At the r2SCAN+rVV10 level, CsYMgSe3 (space group Cmcm) shows an average atomic basin volume of cesium from Bader analysis of 38.6 Å3, an average atomic basin volume of yttrium from Bader analysis of 15.3 Å3, an average atomic basin volume of magnesium from Bader analysis of 6.3 Å3 and an average atomic basin volume of selenium from Bader analysis of 41.8 Å3.

At the HSE06 hybrid DFT level, Y2TeSe2 (space group Immm) shows a theoretical smallest direct band-gap energy Eg,dir of 2.55 eV, a theoretical Eg^SOC of 1.96 eV and a theoretical direct gap Eg,dir with spin-orbit coupling included of 2.48 eV.